Simulation summary

| crystal | system | functional | remark | added area-specific resistance vs. the undoped boundary [fΩ m²] | areal resistance [fΩ m²] | average probability of electron reflection [%] | Landauer G/A [×10¹⁵ S/m²] |
|---|---|---|---|---|---|---|---|
| substitutional Ti on the Al site at the Σ7(321)[-111] symmetric tilt grain boundary in CsCl-type RuAl | segregant areal density 1.0 nm^-2 | r²SCAN + Landauer transport | this method missed its lab check on pure metals' clean boundaries; the solute hardly binds there; the solute's site lies off the boundary plane; may not be converged | 0.15 | 1.27 | 63.5 | 0.4993 |
| Mo on the Si site at the (011) twin boundary in MnP-type NiSi | segregant areal density 3.01 nm^-2 | LAK + Landauer transport | the same calculation in r2SCAN missed its lab check on pure metals' clean boundaries; the solute hardly binds there; the solute's site lies off the boundary plane; the solute changed the boundary's structure; may not be converged | 0.64 | 2.52 | 58.6 | 0.2321 |
| Ta at the Σ3 (111)[1-10] STGB in bcc W | dopant on W site, 1.44 dopant atoms/nm² | LAK + Landauer transport | the same calculation in r2SCAN missed its lab check on pure metals' clean boundaries; may not be converged | 0.010 | 1.69 | 55.4 | 0.3287 |
| Co substituting for Ni at the Σ3 (111)[1-10] symmetric tilt grain boundary in CsCl-type NiAl | segregant areal density 7.04 nm^-2 | LDA + Landauer transport | the same calculation in r2SCAN missed its lab check on pure metals' clean boundaries; what a magnetic solute adds depends strongly on the functional; the functionals differ on the solute's moment; may not be converged; its magnetic state is unsure | 0.231 | 0.909 | 49.7 | 0.5463 |
| Ni solute at the Σ5(001) twist GB in bcc Mo | dopant on Mo site, 2.01 dopant atoms/nm² | PBEsol + Landauer transport | the same calculation in r2SCAN missed its lab check on pure metals' clean boundaries; may not be converged | -0.080 | 0.989 | 55.7 | 0.5635 |
| Mo at the Σ3(112)[1-10] symmetric tilt GB in fcc Rh | dopant on Rh site, 5.65 dopant atoms/nm² | PBEsol + Landauer transport | the same calculation in r2SCAN missed its lab check on pure metals' clean boundaries; the solute hardly binds there; the solute's site lies off the boundary plane; may not be converged | 0.139 | 0.524 | 54.6 | 1.042 |
| Ag at the Σ5 (001) twist grain boundary in fcc Ir | substituting for Ir, 2.71 solute atoms per nm² | LAK + Landauer transport | the same calculation in r2SCAN missed its lab check on pure metals' clean boundaries; may not be converged | 0.183 | 0.806 | 61.6 | 0.7642 |
| Mg in the core of the Σ13 (510)[001] STGB in FCC Cu | dopant on Cu site, 1.02 dopant atoms/nm² | LAK + Landauer transport | the same calculation in r2SCAN missed its lab check on pure metals' clean boundaries; may not be converged | 0.004 | 0.120 | 11.9 | 0.9922 |